According to DFT-r2SCAN, the (110) surface of In (Im-3m) (15.8 Å film) has an electronic DOS in a window of about ±0.2 eV centered on the Fermi energy of 0.501 states/eV per atom.